At the r2SCAN level, a neutral silicon vacancy (V_Si) in YNiCuSi2 in I-4m2, #119 (25-atom simulation cell) shows a mean radial displacement of the defect's first coordination shell (positive outward) of -0.045 Å and a largest displacement of a host atom of 0.205 Å.

According to r2SCAN+rVV10, a neutral B interstitial in Ni7Al in Fm-3m (32-atom cell, Al-rich) (remark: doubtful: it includes the strain energy of another functional's geometry) has a formation energy of 0.55 eV.